Computed values

GeSi3C3Sn [P3m1], Al substituting for Ge, 1 in 4 by DFT (r2SCAN) -> unit-cell parameter a 3.350 Å, lattice parameter c 11.55 Å, mean dopant-site bond length (CN = 4) 2.317 Å, ΔV_atom/V_atom -0.344 %